Simulation summary

At the rev-vdW-DF2 level, monoclinic As2SSe2 (C2/m, #12) (P = 1 GPa) (remark: doubtful) shows an onset of strong absorption (10 per μm) of 1.085 eV.
At the TASK level, rhombohedral Al2Zn3S5Se (R3, #146) (+3% equibiaxial strain in (0001)) shows an onset of strong absorption (10 per μm) of 4.821 eV, a reflectance at 589 nm of 13.29 %, a refractive index at 589 nm of 2.147, an extinction coefficient at 589 nm of 0.000, a refractive index at 193 nm of 2.800 and an extinction coefficient at 193 nm of 1.178.
At the DFT-r2SCAN level, cubic calcium titanium lead oxide CaTiPb2O6 (F-43m, #216) shows an onset of strong absorption (10 per μm) of 3.578 eV, a reflectance at 589 nm of 19.43 %, a refractive index at 589 nm of 2.576, an extinction coefficient at 589 nm of 0.000, a refractive index at 193 nm of 1.965 and an extinction coefficient at 193 nm of 1.492.
According to DFT-PBEsol, Sr2Ca2Bi2Se (I4/mmm) (at 2 GPa) has an onset of strong absorption (10 per μm) of 1.254 eV, a reflectance at 589 nm of 42.87 %, a refractive index at 589 nm of 3.939, an extinction coefficient at 589 nm of 1.784, a refractive index at 193 nm of 0.919 and an extinction coefficient at 193 nm of 1.419.
At the r2SCANh level, orthorhombic Ca2SrTeN4 (Pmn21, #31) shows an onset of strong absorption (10 per μm) of 4.048 eV, a reflectance at 589 nm of 14.16 %, a refractive index at 589 nm of 2.207, an extinction coefficient at 589 nm of 0.000, a refractive index at 193 nm of 2.348 and an extinction coefficient at 193 nm of 1.198.
At the MGGAC level, tetragonal copper yttrium sulfide CuYS2 (P-4m2, #115) shows an onset of strong absorption (10 per μm) of 2.585 eV, a reflectance at 589 nm of 24.57 %, a refractive index at 589 nm of 2.966, an extinction coefficient at 589 nm of 0.025, a refractive index at 193 nm of 2.178 and an extinction coefficient at 193 nm of 1.247.
According to ωB97X, H2Ca2O3 (P-3m1) (+0.8% uniaxial strain along [11-20]) has an onset of strong absorption (10 per μm) of 11.08 eV, a reflectance at 589 nm of 4.049 %, a refractive index at 589 nm of 1.504, an extinction coefficient at 589 nm of 0.000, a refractive index at 193 nm of 1.569 and an extinction coefficient at 193 nm of 0.000.
According to evGW@r2SCAN, monoclinic ordered Y3Sc0.5Ga0.5N4 (P2/m, #10) has an onset of strong absorption (10 per μm) of 1.905 eV, a reflectance at 589 nm of 29.66 %, a refractive index at 589 nm of 3.243, an extinction coefficient at 589 nm of 0.664, a refractive index at 193 nm of 2.579 and an extinction coefficient at 193 nm of 1.262.
At the DFT-HSE06 level, monoclinic copper sulfate (C2/c, #15) shows an onset of strong absorption (10 per μm) of 4.642 eV, a reflectance at 589 nm of 7.489 %, a refractive index at 589 nm of 1.754, an extinction coefficient at 589 nm of 0.000, a refractive index at 193 nm of 1.342 and an extinction coefficient at 193 nm of 0.414. When CuSO4 (Pnma) is measured, the refractive index is 1.733 (at 589 nm, 298 K).
At the r2SCAN+D3(BJ) level, BS (P-3m1) shows an onset of strong absorption (10 per μm) of 4.033 eV, a reflectance at 589 nm of 19.87 %, a refractive index at 589 nm of 2.608, an extinction coefficient at 589 nm of 0.000, a refractive index at 193 nm of 3.861 and an extinction coefficient at 193 nm of 0.947.
According to DFT-HSE06, RbIF6 (R-3m) has an onset of strong absorption (10 per μm) of 4.984 eV, a reflectance at 589 nm of 6.245 %, a refractive index at 589 nm of 1.666, an extinction coefficient at 589 nm of 0.000, a refractive index at 193 nm of 1.002 and an extinction coefficient at 193 nm of 0.088.
According to DSH, trigonal Na2TeF6 (P-31m, #162) (P-31m ordered phase, 67% dissimilar pairs) has an onset of strong absorption (10 per μm) of 8.217 eV, a reflectance at 589 nm of 3.617 %, a refractive index at 589 nm of 1.470, an extinction coefficient at 589 nm of 0.000, a refractive index at 193 nm of 1.642 and an extinction coefficient at 193 nm of 0.000.
At the DFT-PBEsol level, tetragonal Ba2SH2 (I4/mmm, #139) (constrained to the Ra2SH2 lattice) shows an onset of strong absorption (10 per μm) of 3.046 eV, a reflectance at 589 nm of 18.74 %, a refractive index at 589 nm of 2.527, an extinction coefficient at 589 nm of 0.001, a refractive index at 193 nm of 1.519 and an extinction coefficient at 193 nm of 1.477.
According to DFT-r2SCAN, monoclinic TiLi2Na2S2O2 (C2/m, #12) (P = 8 GPa) has an onset of strong absorption (10 per μm) of 1.949 eV, a reflectance at 589 nm of 25.45 %, a refractive index at 589 nm of 2.818, an extinction coefficient at 589 nm of 0.737, a refractive index at 193 nm of 2.049 and an extinction coefficient at 193 nm of 1.215.
At the DFT-r2SCAN level, tetragonal lead orthogermanate (I4/mmm, #139) shows an onset of strong absorption (10 per μm) of 3.359 eV, a reflectance at 589 nm of 21.04 %, a refractive index at 589 nm of 2.694, an extinction coefficient at 589 nm of 0.000, a refractive index at 193 nm of 2.662 and an extinction coefficient at 193 nm of 1.640.
At the GW (G0W0 from r2SCAN) level, monoclinic BiSbSi2O7 (C2, #5) shows an onset of strong absorption (10 per μm) of 5.286 eV, a reflectance at 589 nm of 10.34 %, a refractive index at 589 nm of 1.948, an extinction coefficient at 589 nm of 0.000, a refractive index at 193 nm of 2.562 and an extinction coefficient at 193 nm of 0.725.